Crystal & Symmetry & Functional & Remark & Maximum zone-center phonon frequency (no LO-TO splitting) [cm-1] \\
\hline
AgTePSe & R3m & PET-MAD-S 1.6 (machine-learned potential) & without LO-TO splitting & 331 \\